First-principles data

When RbSnP [R3m] is calculated with DFT-r2SCAN, the cell volume per atom is 31.5 Å³ per atom.

When Ta6As5P [P-62m] is calculated with DFT-HSE06 (remark: without LO-TO splitting), the highest Γ-point phonon frequency is 362 cm-1.

We ran DFT (LDA) on Ba2GaNbO6 [Fm-3m] and found that its formation energy per atom is -3.07 eV per atom.

When LaNi4Al [Cmmm] is calculated with DFT-r2SCAN, the cell volume per atom is 14.6 Å³ per atom.

We ran r²SCAN+rVV10 on Co4GaAl2Sn [Pmmm] and found that its formation energy per atom is -0.24 eV per atom.

We ran DFT-PBEsol on Ti2Pd2Zn2InAl [P-4m2] and found that its near-Fermi-level density of states (DOS, window half-width ≈ 0.2 eV) is 0.492 states/eV per atom, its isotropic shear modulus μ (Hill approximation) is 37.95 GPa, its aggregate Young's modulus Y (VRH) is 104.3 GPa, its stiffness matrix element C11 is 227.0 GPa, its stiffness matrix element C12 is 58.97 GPa and its stiffness matrix element C13 is 129.5 GPa.

We ran DFT-PBEsol on VTiCN [P2/m] and found that its cell volume per atom is 9.0 Å³ per atom.

When FeSi (iron monosilicide) [Pm-3m] (+3% biaxial strain in the (001) plane, other dimensions held) is calculated with HISS, the lowest optical phonon frequency at Γ (imaginary shown as negative) is 286.4 cm-1.